First-principles data

Task: estimate the r²SCAN result for recoil-free γ-ray resonance absorption by ruthenium-99 in Ce3Ru2In3 [#12].
Answer: δIS (Ru, rel. to Ru metal) -0.41 mm/s, eQV_zz(Ru) 1.81 mm/s, zz component of the Ru electric-field-gradient tensor in its principal axis system 23.3 ×10²¹ V/m² and EFG asymmetry (Ru) 0.25

Q: What does r²SCAN give for cubic pyrochlore Ca2Nb2O7?
A: The electron effective mass is 0.79 m₀.